Calculations on Au (111)/ML Sb2Te3 with r²SCAN+rVV10 yield a rigid work of separation of 0.763 J/m^2, an interface distance d of 2.71 angstrom, a contact work function of 5.35 eV and a vacuum level shift on adding the 2D layer of -0.925 eV.